Relaxed structures from a DFT study of interstitial O near the interface of orthorhombic HfO2(100) on amorphous SiO2

They can include metastable forms and reference structures, such as a clean host or a free molecule. Learned potentials proposed many of the starting structures, and made any amorphous part.

A periodic cell (Hf50O175Si37), relaxed in HSE06:
262
Lattice="11.2608 0 0 0.0512 11.2991 0 0 0 25.829" pbc="T T T"
O 9.64 7.973 0.006
O 11.168 10.218 0.027
O 6.715 1.078 0.138
O 2.867 6.017 0.147
O 4.929 7.65 0.213
O 9.274 1.911 0.293
O 0.336 6.765 0.316
O 7.232 8.847 0.264
O 4.866 4.151 0.412
O 2.446 10.925 0.39
Hf 2.395 1.834 0.942
Hf 9.075 4.115 0.945
Hf 1.087 4.962 0.954
Hf 3.544 9.304 1.098
Hf 11.251 8.571 1.181
Hf 5.875 2.794 1.342
Hf 4.612 5.878 1.276
Hf 6.806 10.689 1.253
Hf 10.423 0.604 1.423
Hf 8.191 7.379 1.396
O 8.756 10.704 1.742
O 4.22 1.604 1.778
O 10.865 3.701 1.839
O 6.547 6.189 1.87
O 1.85 8.428 1.896
O 0.942 1.087 2.438
O 7.666 3.321 2.406
O 2.01 3.387 2.427
O 5.318 10.049 2.397
O 9.887 7.901 2.546
O 3.205 5.561 2.641
O 8.85 5.59 2.566
O 4.149 7.873 2.639
O 6.46 1.013 2.707
O 10.994 10.186 2.661
O 0.718 6.116 2.934
O 5.29 3.995 3.02
O 7.48 8.632 2.983
O 3.021 10.674 3.008
O 9.768 1.62 3.096
Hf 4.596 0.508 3.591
Hf 0.258 2.832 3.598
Hf 7.028 5.091 3.63
Hf 2.413 7.289 3.603
Hf 9.239 9.652 3.699
Hf 7.92 1.804 3.999
Hf 3.418 4.051 3.997
Hf 10.263 6.273 4.004
Hf 5.634 8.549 3.953
Hf 1.262 10.826 3.964
O 3.489 1.96 4.45
O 10.301 4.219 4.503
O 5.804 6.494 4.473
O 1.255 8.745 4.498
O 8.068 11.052 4.514
O 0.513 1.275 5
O 7.271 3.55 5.033
O 9.53 8.067 5.038
O 5.046 10.31 5.005
O 2.74 5.795 5.099
O 1.671 3.528 5.199
O 8.435 5.798 5.192
O 3.927 8.043 5.234
O 10.676 10.326 5.23
O 6.152 1.288 5.287
O 9.13 2.017 5.724
O 4.653 4.243 5.703
O 0.176 6.506 5.71
O 6.921 8.786 5.668
O 2.462 11.04 5.699
Hf 2.293 1.785 6.25
Hf 0.071 8.59 6.243
Hf 9.069 4.06 6.264
Hf 4.55 6.312 6.255
Hf 6.821 10.845 6.253
Hf 10.319 0.62 6.578
Hf 5.829 2.86 6.633
Hf 1.357 5.103 6.637
Hf 8.078 7.389 6.573
Hf 3.635 9.631 6.591
O 10.902 3.948 7.135
O 6.391 6.201 7.099
O 1.91 8.526 7.127
O 8.634 10.78 7.148
O 4.106 1.73 7.174
O 0.831 1.116 7.559
O 9.857 7.923 7.616
O 5.39 10.194 7.626
O 7.604 3.415 7.674
O 3.141 5.633 7.67
O 8.74 5.656 7.81
O 4.263 7.932 7.831
O 10.988 10.162 7.783
O 6.49 1.142 7.923
O 1.983 3.366 7.904
O 0.767 6.241 8.319
O 7.495 8.522 8.312
O 9.741 1.729 8.353
O 5.236 3.934 8.395
O 3.07 10.769 8.354
Hf 2.496 7.391 8.849
Hf 9.185 9.69 8.844
Hf 4.72 0.627 8.918
Hf 0.18 2.848 8.901
Hf 6.915 5.182 8.877
Hf 10.174 6.395 9.145
Hf 1.217 10.757 9.117
Hf 7.908 1.902 9.293
Hf 3.419 4.003 9.332
Hf 5.676 8.663 9.265
O 1.189 8.705 9.637
O 5.703 6.578 9.692
O 10.317 4.343 9.754
O 8.242 11.201 9.933
O 3.534 1.936 9.987
O 0.646 1.202 10.063
O 2.724 5.8 10.228
O 9.544 8.127 10.213
O 5.146 10.428 10.218
O 7.295 3.687 10.338
O 10.663 10.326 10.318
O 8.386 5.935 10.374
O 3.862 8.159 10.498
O 6.176 1.445 10.585
O 1.612 3.512 10.595
O 6.972 8.902 10.932
O 9.221 2.193 10.972
O 4.672 4.297 11.006
O 11.247 6.52 10.993
O 2.231 10.79 11.074
Hf 9.058 4.233 11.41
Hf 4.44 6.377 11.411
Hf 0.101 8.614 11.407
Hf 2.15 1.527 11.477
Hf 9.924 0.396 11.625
Hf 6.683 10.914 11.646
Hf 1.239 5.243 11.813
Hf 8.176 7.502 11.8
Hf 5.909 3.011 12.071
O 6.325 6.313 12.21
O 1.793 8.197 12.271
Hf 3.304 9.472 12.293
O 10.834 3.978 12.453
O 0.249 1.457 12.58
O 8.404 11.106 12.559
O 3.009 5.787 12.799
O 7.89 3.132 12.885
O 9.844 8.075 12.872
O 10.9 10.23 12.886
O 3.377 0.889 12.952
O 8.624 5.649 12.983
O 5.99 1.229 13.062
O 4.571 7.746 13.127
O 5.148 10.319 13.058
O 1.869 3.238 13.229
Si 0.259 2.853 13.368
O 4.456 3.335 13.478
O 7.26 8.293 13.469
Si 6.053 7.277 13.558
O 0.803 5.811 13.739
Si 4.724 0.469 13.752
O 7.078 3.82 13.866
Si 10.281 9.199 13.989
O 2.691 9.813 14.17
Si 3.135 3.468 14.336
Si 7.771 5.3 14.319
Si 2.275 6.09 14.288
O 6.456 6.19 14.73
O 10.976 2.709 14.831
O 0.294 8.674 14.811
O 2.896 4.851 15.127
O 9.158 9.552 15.099
O 2.523 7.395 15.181
Si 1.862 8.879 15.168
O 4.745 0.663 15.376
O 2.851 2.334 15.457
O 8.729 5.172 15.584
O 0.437 0.344 15.939
Si 11.048 1.796 16.158
Si 4.105 1.83 16.337
O 5.058 3.153 16.499
O 9.506 1.567 16.576
O 9.573 7.441 16.609
Si 9.192 9.014 16.64
O 1.78 9.507 16.681
Si 9.465 5.862 16.85
O 10.846 5.071 17.119
Si 0.597 10.516 17.119
O 0.574 2.666 17.265
O 7.502 3.098 17.266
O 7.755 9.21 17.413
O 10.407 9.807 17.366
Si 6.042 3.596 17.706
Si 8.685 2.176 17.818
O 3.692 1.404 17.85
Si 11.082 3.81 18.122
O 6.124 5.169 18.113
O 8.678 5.588 18.212
O 0.883 0.033 18.479
O 8.037 0.966 18.649
O 9.723 3.091 18.668
Si 7.044 8.942 18.874
O 5.562 2.779 19.01
Si 7.325 5.829 19.017
O 5.431 9.077 19.161
Si 4.261 1.874 19.311
O 7.276 7.405 19.253
O 0.702 4.26 19.369
O 1.249 6.862 19.658
O 7.762 9.962 19.903
Si 0.344 10.929 19.928
Si 8.43 0.103 19.951
O 0.55 9.346 19.992
O 10.055 11.245 20.028
O 4.73 0.574 20.12
O 3.293 2.684 20.346
O 7.435 5.106 20.446
Si 1.165 5.41 20.369
O 3.062 8.682 20.383
Si 1.521 8.205 20.525
Si 4.663 8.782 20.58
O 2.64 5.116 20.918
O 1.002 0.426 21.121
O 8.002 0.94 21.236
O 5.076 4.349 21.211
O 5.195 7.443 21.324
Si 3.561 3.908 21.41
Si 4.689 0.198 21.695
Si 6.565 4.633 21.713
O 0.182 5.499 21.655
O 5.018 9.92 21.678
O 1.014 7.939 22.044
O 3.27 0.488 22.344
O 7.219 3.28 22.276
Si 7.248 1.683 22.414
Si 1.694 0.667 22.54
O 5.767 1.058 22.53
Si 0.43 6.622 22.802
O 6.466 5.781 22.851
Si 5.447 7.041 22.874
O 3.349 3.665 23.001
O 1.371 2.135 23.137
O 4.062 6.725 23.622
O 1.26 10.878 23.647
O 10.334 6.755 23.657
O 6.158 8.241 23.722
O 8.102 1.406 23.764
O 1.6 6.247 23.83
Si 2.494 2.846 24.11
Si 2.806 6.974 24.643
O 3.3 1.738 24.94
Si 10.139 6.428 25.248
O 2.636 8.493 25.159
Si 5.859 8.686 25.226
Si 1.152 11.062 25.23
Si 7.909 1.922 25.254
O 1.865 3.573 25.474
O 10.633 4.786 25.503
O 7.415 3.418 25.607
O 5.192 10.107 25.621
O 0.583 1.226 25.746
O 8.596 5.885 25.799

A periodic cell (Hf50O175Si37, charge +2, net moment 2 μB), relaxed in HSE06:
262
Lattice="11.2608 0 0 0.0512 11.2991 0 0 0 25.829" pbc="T T T"
O 9.633 7.978 0.004
O 11.15 10.217 0.043
O 6.715 1.091 0.149
O 2.817 5.998 0.051
O 4.688 7.787 0.213
O 9.267 1.918 0.306
O 0.329 6.754 0.291
O 7.128 8.817 0.29
O 2.438 10.851 0.352
O 4.853 4.205 0.454
Hf 9.055 4.121 0.95
Hf 1.049 4.937 0.948
Hf 2.403 1.841 0.957
Hf 4.569 5.971 1.229
Hf 11.259 8.557 1.183
Hf 5.866 2.821 1.348
Hf 6.825 10.719 1.262
Hf 10.427 0.607 1.429
Hf 8.176 7.39 1.391
Hf 3.631 9.512 1.366
O 8.764 10.695 1.738
O 4.227 1.594 1.808
O 1.929 8.427 1.767
O 10.848 3.713 1.865
O 6.494 6.228 1.859
O 7.664 3.339 2.42
O 2.002 3.404 2.437
O 0.952 1.088 2.469
O 9.884 7.909 2.545
O 5.36 10.101 2.476
O 3.211 5.588 2.605
O 8.818 5.613 2.571
O 6.487 1.04 2.715
O 4.166 7.92 2.719
O 11.005 10.187 2.671
O 0.714 6.157 2.92
O 7.49 8.633 3.008
O 3.043 10.693 3.038
O 9.775 1.617 3.115
O 5.296 3.955 3.071
Hf 0.258 2.844 3.615
Hf 7.01 5.1 3.631
Hf 2.404 7.295 3.604
Hf 4.661 0.578 3.663
Hf 9.241 9.659 3.705
Hf 7.939 1.823 4.012
Hf 3.419 4.069 3.988
Hf 10.249 6.289 4.003
Hf 5.667 8.555 4.016
Hf 1.241 10.856 3.999
O 3.467 1.98 4.466
O 10.3 4.231 4.519
O 5.816 6.504 4.501
O 1.26 8.761 4.471
O 8.067 11.064 4.529
O 0.502 1.299 5.046
O 9.536 8.082 5.044
O 5.044 10.331 5.04
O 7.279 3.568 5.055
O 2.745 5.814 5.079
O 1.665 3.55 5.205
O 8.438 5.812 5.199
O 10.689 10.346 5.25
O 6.133 1.308 5.272
O 3.944 8.051 5.277
O 4.641 4.255 5.716
O 0.175 6.52 5.706
O 6.935 8.806 5.709
O 2.447 11.054 5.719
O 9.122 2.02 5.765
Hf 2.28 1.809 6.266
Hf 9.067 4.077 6.276
Hf 4.558 6.316 6.272
Hf 0.069 8.598 6.255
Hf 6.826 10.868 6.271
Hf 10.319 0.628 6.622
Hf 5.838 2.889 6.637
Hf 1.35 5.12 6.635
Hf 8.091 7.391 6.589
Hf 3.626 9.638 6.603
O 6.401 6.203 7.117
O 1.904 8.513 7.121
O 4.113 1.737 7.155
O 10.893 3.956 7.172
O 8.639 10.787 7.174
O 0.833 1.14 7.632
O 9.863 7.933 7.63
O 5.39 10.201 7.644
O 7.612 3.423 7.706
O 3.132 5.644 7.669
O 8.749 5.659 7.816
O 10.993 10.177 7.814
O 6.5 1.156 7.9
O 1.98 3.384 7.894
O 4.253 7.941 7.853
O 0.76 6.237 8.335
O 7.5 8.51 8.338
O 9.738 1.72 8.433
O 5.242 3.94 8.402
O 3.051 10.773 8.361
Hf 4.704 0.651 8.872
Hf 0.187 2.881 8.925
Hf 6.933 5.179 8.892
Hf 2.486 7.401 8.861
Hf 9.172 9.696 8.872
Hf 10.169 6.38 9.169
Hf 1.211 10.788 9.15
Hf 7.896 1.891 9.318
Hf 3.412 4.035 9.307
Hf 5.676 8.639 9.258
O 1.209 8.75 9.646
O 5.689 6.567 9.672
O 10.275 4.309 9.821
O 3.484 1.948 9.895
O 8.123 11.172 9.944
O 0.539 1.217 10.189
O 2.727 5.814 10.232
O 9.555 8.121 10.213
O 5.092 10.426 10.215
O 10.638 10.342 10.35
O 7.297 3.664 10.392
O 8.384 5.921 10.38
O 6.084 1.455 10.524
O 3.872 8.155 10.509
O 1.613 3.526 10.587
O 6.97 8.941 10.95
O 4.632 4.273 11.021
O 11.264 6.528 10.997
O 9.117 2.14 11.14
O 2.265 10.848 11.116
Hf 4.453 6.375 11.414
Hf 0.102 8.616 11.407
Hf 2.248 1.583 11.488
Hf 9.021 4.237 11.492
Hf 6.569 10.932 11.498
Hf 10.25 0.544 11.655
Hf 1.253 5.256 11.841
Hf 8.201 7.511 11.818
Hf 5.899 3.051 12.08
O 6.368 6.338 12.135
O 1.796 8.201 12.265
Hf 3.325 9.44 12.285
O 10.852 3.937 12.494
O 8.486 11.1 12.594
O 0.471 1.489 12.684
O 3.028 5.804 12.804
O 3.565 1.098 12.895
O 9.864 8.158 12.857
O 10.943 10.281 12.909
O 6.154 1.224 13.029
O 8.777 5.777 12.954
O 5.153 10.367 13.006
O 4.617 7.73 13.123
O 1.969 3.341 13.248
O 7.474 3.79 13.179
O 8.843 0.698 13.454
Si 0.376 2.908 13.451
Si 6.092 7.21 13.549
O 7.283 8.249 13.509
O 4.616 3.448 13.581
Si 4.84 0.525 13.731
O 0.834 5.816 13.765
Si 10.35 9.22 14.011
Si 7.809 5.135 14.12
O 2.725 9.859 14.139
Si 2.312 6.11 14.304
Si 3.237 3.53 14.379
O 6.475 5.99 14.582
O 0.365 8.671 14.792
O 11.047 2.67 14.876
O 2.602 7.433 15.147
O 9.219 9.582 15.101
O 2.953 4.899 15.166
Si 1.929 8.907 15.158
O 4.815 0.689 15.347
O 2.901 2.341 15.424
O 8.686 4.961 15.45
O 0.4 0.259 15.991
Si 11.049 1.729 16.194
Si 4.136 1.826 16.332
O 9.501 7.328 16.384
O 5.068 3.158 16.487
O 9.493 1.552 16.578
Si 9.213 8.912 16.602
Si 9.403 5.747 16.687
O 1.85 9.491 16.675
O 10.795 4.978 16.99
Si 0.611 10.413 17.152
O 0.584 2.586 17.3
O 7.494 3.088 17.27
O 7.792 9.137 17.39
O 10.467 9.606 17.374
Si 6.039 3.603 17.703
O 3.707 1.393 17.834
Si 8.678 2.172 17.826
Si 11.075 3.786 18.064
O 6.098 5.178 18.087
O 8.639 5.575 18.081
O 0.959 11.177 18.531
O 8.025 0.97 18.664
O 9.724 3.093 18.66
Si 7.07 8.91 18.855
O 5.551 2.791 19.008
Si 7.332 5.814 18.962
O 5.454 9.06 19.134
O 0.743 4.31 19.241
Si 4.26 1.874 19.304
O 7.302 7.38 19.262
O 1.307 6.893 19.655
Si 8.425 0.088 19.949
O 7.776 9.942 19.877
Si 0.334 10.887 19.991
O 10.052 11.237 20.003
O 4.719 0.573 20.114
O 0.517 9.321 20.25
O 3.3 2.685 20.348
Si 1.141 5.417 20.301
O 7.448 5.058 20.376
O 3.08 8.727 20.402
Si 1.572 8.182 20.601
Si 4.69 8.801 20.559
O 2.552 5.071 20.983
O 0.975 0.476 21.131
O 5.05 4.419 21.204
O 7.994 0.896 21.254
O 5.197 7.452 21.305
Si 3.555 3.905 21.414
O 0.032 5.501 21.492
Si 4.69 0.196 21.688
Si 6.573 4.636 21.657
O 5.067 9.927 21.663
O 1.188 7.758 22.136
O 7.196 3.275 22.234
O 3.264 0.442 22.352
Si 7.236 1.682 22.4
Si 1.692 0.662 22.542
O 5.751 1.069 22.535
Si 0.39 6.46 22.738
O 6.53 5.804 22.794
Si 5.454 7.009 22.831
O 3.403 3.616 23.015
O 1.389 2.121 23.174
O 4.057 6.545 23.516
O 10.35 6.715 23.649
O 1.529 5.799 23.692
O 1.243 10.869 23.651
O 8.09 1.436 23.762
O 6.014 8.226 23.767
Si 2.525 2.825 24.122
Si 2.719 6.625 24.396
O 2.291 8.211 24.732
O 3.325 1.729 24.981
Si 10.126 6.426 25.24
Si 1.129 11.057 25.23
Si 7.905 1.937 25.252
Si 5.739 8.73 25.256
O 1.881 3.549 25.502
O 10.611 4.772 25.515
O 7.399 3.429 25.625
O 5.152 10.18 25.702
O 0.594 1.219 25.777
O 8.585 5.892 25.803
